Computed values

- amorphous InGaZnO4 generated with a cooling rate of 270 K/ps, O atom (bonded to 1 In, 1 Ga and 1 Zn; 3.56 Å from the defect) at an O vacancy (charge +2; the missing O was bonded to 1 In, 1 Ga and 1 Zn; nearest metals Zn at 2.0 Å, In at 2.3 Å, Ga at 2.5 Å, Zn at 3.1 Å and In at 3.3 Å): LAK on r²SCAN geometries (remark: such values missed their lab check; a learned potential made the glass) ¹⁷O quadrupole coupling constant (C_Q) 4.22 MHz